Computed values

Compound; System; Theory; Remark; Average bond length around Lu [Å]; Shortest nearest-neighbour bond length at the lutetium atom [Å]; Largest distance from Lu to a nearest neighbor [Å]; Lu offset from the regular lattice position [Å]; Mean undoped-host bond length at the substitution site [Å]
InGaZnO4 (R3m) with Lu on 6.25% of the Zn sites (7.7×10²⁰ cm⁻³); crystal with Ga and Zn in separate layers, periodic array of neutral dopants, at the undoped r2SCAN lattice, site symmetry 3m; r2SCAN; not checked against measurements; 2.079; 2.075; 2.081; 0.04; 1.987